DFT results

- magnesium zirconium iodide Mg$_{2}$ZrI$_{6}$ (P2$_{1}$/m, monoclinic): r2SCAN+rVV10 (remark: the crystal is unstable) energy to give off solid I 1.49 eV per atom